First-principles data

diamond (C), Mg on a lattice site complexed with a H interstitial, charge +1, spin 1, about C3v symmetry, nucleus: C with 4 C at 1.50 to 1.60 Å and 1 Mg at 1.99 Å, 1.53 Å from the atom with the most spin, mean of 3 alike by HSE => principal ¹³C hyperfine value (smallest in size) -4.24 MHz, principal ¹³C hyperfine value (middle in size) -7.40 MHz, principal ¹³C hyperfine value (largest in size) -7.59 MHz, core-polarization part of the isotropic ¹³C hyperfine coupling 0.01 MHz